Simulation summary

Compound, System, Theory, Remark, Closest bonding distance of adsorbate As to surface Ga [angstrom], Largest-magnitude change in As-H bond length on adsorption (signed) [angstrom]
AsH₃ on an amorphous InGaZnO₄ film surface with [OH] = 6.9 nm⁻², "coverage 0.86 × 10¹⁴ cm⁻², molecular state", r2SCAN+rVV10, "one small patch, and a learned potential made the glass; the surface is metastable, as it has a lower form", 3.03, -0.011